| crystal | space group | case | functional | net magnetic moment [μB per atom] |
|---|---|---|---|---|
| Ta2CrSe6 | C2/m | sheet, 2 layers | DFT-LDA | 0.27 |